* m-hafnia, carbon–calcium complex (C(O)–Ca(Hf)), charge -1, at a 3-fold site of O, C1 symmetry, atom: the defect's C, with 1 O and 2 Hf as neighbours: r2SCAN meta-GGA single-atom (Einstein) wavenumber (stiffest axis, with all other atoms held) 804 cm-1, single-atom (Einstein) wavenumber (middle axis, with all other atoms held) 548 cm-1, single-atom (Einstein) wavenumber (softest axis, with all other atoms held) 378 cm-1
* GaN (gallium nitride), lithium–hydrogen complex (Li(Ga)–H(i)), charge -1, C3v symmetry, atom: the defect's Li, with 1 H, 3 N and 3 Ga as neighbours: r2SCAN meta-GGA single-atom (Einstein) wavenumber (stiffest axis, with all other atoms held) 580 cm-1, single-atom (Einstein) wavenumber (middle axis, with all other atoms held) 574 cm-1, single-atom (Einstein) wavenumber (softest axis, with all other atoms held) 388 cm-1
* α-quartz SiO2 in P3221, interstitial O, charge 0, C1 symmetry, atom: the defect's O, with 1 O and 1 Si as neighbours: r2SCAN meta-GGA single-atom (Einstein) wavenumber (stiffest axis, with all other atoms held) 766 cm-1, single-atom (Einstein) wavenumber (middle axis, with all other atoms held) 634 cm-1, single-atom (Einstein) wavenumber (softest axis, with all other atoms held) 267 cm-1
* HfSiO4 (hafnium silicate) in I41/amd, phosphorus–vacancy complex (P(Si)–V(Hf)), charge -1, C1 symmetry, atom: the defect's O, with 1 O and 1 Si as neighbours: r2SCAN meta-GGA (remark: further local modes may be missing) single-atom (Einstein) wavenumber (stiffest axis, with all other atoms held) 728 cm-1, single-atom (Einstein) wavenumber (middle axis, with all other atoms held) 539 cm-1, single-atom (Einstein) wavenumber (softest axis, with all other atoms held) 306 cm-1
* 4H-silicon carbide, gallium–oxygen complex (Ga(Si)–O(C)), 4H polytype, charge -1, C1 symmetry, atom: the defect's O, with 2 Si and 1 Ga as neighbours: HSE06 at r2SCAN's lattice (remark: the structure may be metastable in r2SCAN) single-atom (Einstein) wavenumber (stiffest axis, with all other atoms held) 781 cm-1
* beta-silicon nitride, antisite nitrogen on the silicon sublattice (N(Si)), charge -2, C1 symmetry, atom: the defect's N, with 2 N as neighbours: r2SCAN meta-GGA (remark: the defect has a further local mode, which wasn't calculated) single-atom (Einstein) wavenumber (stiffest axis, with all other atoms held) 719 cm-1, single-atom (Einstein) wavenumber (middle axis, with all other atoms held) 677 cm-1, single-atom (Einstein) wavenumber (softest axis, with all other atoms held) 323 cm-1
* rutile (titanium dioxide), interstitial hydrogen atom (H(i)), charge +1, Cs symmetry, atom: the defect's H, with 1 O and 1 Ti as neighbours: r2SCAN meta-GGA (remark: the perfect host has unstable modes in r2SCAN) single-atom (Einstein) wavenumber (stiffest axis, with all other atoms held) 3426 cm-1, single-atom (Einstein) wavenumber (middle axis, with all other atoms held) 1029 cm-1, single-atom (Einstein) wavenumber (softest axis, with all other atoms held) 722 cm-1
* diamond cubic Si in Fd-3m, Au on Si's site next to interstitial O, charge 0, Cs symmetry, atom: the defect's O, with 2 Si as neighbours: r2SCAN meta-GGA single-atom (Einstein) wavenumber (stiffest axis, with all other atoms held) 973 cm-1, single-atom (Einstein) wavenumber (middle axis, with all other atoms held) 222 cm-1, single-atom (Einstein) wavenumber (softest axis, with all other atoms held) 155 cm-1
* alpha-aluminum oxide in R-3c, zirconium–hydrogen complex (Zr(Al)–H(i)), charge -1, C3 symmetry, atom: the defect's H, with 1 Al, 1 Zr and 2 O as neighbours: r2SCAN meta-GGA single-atom (Einstein) wavenumber (stiffest axis, with all other atoms held) 2304 cm-1, single-atom (Einstein) wavenumber (middle axis, with all other atoms held) 1168 cm-1, single-atom (Einstein) wavenumber (softest axis, with all other atoms held) 1157 cm-1
* beta-gallium(III) oxide, carbon–titanium complex (C(O)–Ti(Ga)), charge +1, at a 3-fold site of O and a 6-fold site of Ga, Cs symmetry, atom: the defect's C, with 1 O, 2 Ga and 1 Ti as neighbours: RPBE at r2SCAN's lattice single-atom (Einstein) wavenumber (stiffest axis, with all other atoms held) 732 cm-1
* wurtzite BeO in P63mc, B on Be's site next to interstitial H, charge -2, C1 symmetry, atom: the defect's B, with 1 H, 2 O and 2 Be as neighbours: r2SCAN meta-GGA single-atom (Einstein) wavenumber (stiffest axis, with all other atoms held) 1067 cm-1, single-atom (Einstein) wavenumber (middle axis, with all other atoms held) 833 cm-1, single-atom (Einstein) wavenumber (softest axis, with all other atoms held) 609 cm-1
* HfZrO4 in Pc, Al on Hf's site next to interstitial H, polar orthorhombic phase, Hf and Zr in alternate (001) planes, charge 0, C1 symmetry, atom: the defect's Al, with 6 O and 1 H as neighbours: r2SCAN meta-GGA single-atom (Einstein) wavenumber (stiffest axis, with all other atoms held) 429 cm-1, single-atom (Einstein) wavenumber (middle axis, with all other atoms held) 375 cm-1, single-atom (Einstein) wavenumber (softest axis, with all other atoms held) 355 cm-1
* wurtzite ZnO in P63mc, C on O's site, charge 0, Cs symmetry, atom: the defect's C, with 4 Zn as neighbours: r2SCAN meta-GGA single-atom (Einstein) wavenumber (stiffest axis, with all other atoms held) 567 cm-1, single-atom (Einstein) wavenumber (middle axis, with all other atoms held) 439 cm-1, single-atom (Einstein) wavenumber (softest axis, with all other atoms held) 433 cm-1
* C in Fd-3m, Mg on C's site next to interstitial H, charge +1, Cs but nearly C3v symmetry, atom: the defect's H, with 1 C and 1 Mg as neighbours: r2SCAN meta-GGA single-atom (Einstein) wavenumber (stiffest axis, with all other atoms held) 4017 cm-1, single-atom (Einstein) wavenumber (middle axis, with all other atoms held) 759 cm-1, single-atom (Einstein) wavenumber (softest axis, with all other atoms held) 696 cm-1
* Si2N2O (disilicon dinitride oxide) in Cmc21, carbon–oxygen complex (C(N)–O(N)), charge +1, C1 symmetry, atom: the defect's O, with 3 Si as neighbours: r2SCAN meta-GGA single-atom (Einstein) wavenumber (stiffest axis, with all other atoms held) 672 cm-1, single-atom (Einstein) wavenumber (middle axis, with all other atoms held) 613 cm-1, single-atom (Einstein) wavenumber (softest axis, with all other atoms held) 378 cm-1
* InGaZnO4 (IGZO) in P2/m, fluorine–hydrogen complex (F(i)–H(i)), Ga and Zn ordered in rows, charge 0, C1 symmetry, atom: the defect's F, with 1 Ga, 1 H, 2 Zn and 3 O as neighbours: r2SCAN meta-GGA single-atom (Einstein) wavenumber (stiffest axis, with all other atoms held) 548 cm-1, single-atom (Einstein) wavenumber (middle axis, with all other atoms held) 482 cm-1, single-atom (Einstein) wavenumber (softest axis, with all other atoms held) 132 cm-1
* monoclinic ZrO2 in P21/c, C on O's site next to C on O's site, charge +4, at a 3-fold site of O, C1 symmetry, atom: the other of the defect's two C, with 1 C, 2 O and 3 Zr as neighbours: r2SCAN meta-GGA single-atom (Einstein) wavenumber (stiffest axis, with all other atoms held) 1219 cm-1, single-atom (Einstein) wavenumber (middle axis, with all other atoms held) 925 cm-1, single-atom (Einstein) wavenumber (softest axis, with all other atoms held) 679 cm-1
* AlN (aluminum nitride), interstitial carbon atom (C(i)), charge +2, C3v symmetry, atom: the defect's C, with 1 N and 1 Al as neighbours: r2SCAN meta-GGA single-atom (Einstein) wavenumber (stiffest axis, with all other atoms held) 1544 cm-1, single-atom (Einstein) wavenumber (middle axis, with all other atoms held) 373 cm-1, single-atom (Einstein) wavenumber (softest axis, with all other atoms held) 372 cm-1